First-principles data

film of tetragonal Ti3Ge (101) on orthorhombic ScAlN2 (100) [wurtzite (11-20)] | r2SCAN+rVV10 (remark: this method failed a lab check: work of separation) | work of separation per unit area 3.12 J m⁻²
RhPb2 on Si(001) | r2SCAN with HSE06 band edges (remark: this method failed its lab check) | n-type barrier height 0.66 eV | p-type barrier height 0.46 eV
CoSi2 on GaN(10-10) | r2SCAN with HSE06 band edges (remark: this method failed its lab check) | n-type barrier height 0.80 eV | p-type barrier height 2.35 eV
P-3m1 La2O3(0001) on monolayer MoTe2 | r2SCAN+rVV10 (remark: an idealized interface; this method failed its lab check) | inverse interface capacitance (electronic and ionic response) 4.6 m²/F | extra SiO₂-equivalent thickness with electronic and lattice screening 1.6 Å